Li(i) in ScAl7N8 in Cm (alloy with ordered site occupancies) was studied in HSE06, where its distance from the Li atom to its nearest neighbour, N (charge +1) equals 1.88 Å and its distance from the Li atom to its nearest neighbour, N (charge 0) equals 1.82 Å.